An O atom (bonded to 3 Al at 1.76 to 1.84 Å; 2.2 Å from the defect's centre; 3.6 Å into the amorphous Al2O3 from the interface) at an O vacancy (charge 0; 5.1 Å into the amorphous Al2O3 from the interface) in a stack of bilayer of a-Al2O3 on top of a-InGaZn4O7 was studied in r2SCAN ΔSCF on HSE06 geometries (remark: atoms' shifts narrowly missed their lab check; one small model of the interface; includes this model's interface dipole), where its EB − ⟨EB⟩ for O 1s (average taken inside the amorphous InGaZn4O7 without the defect) equals 0.77 eV.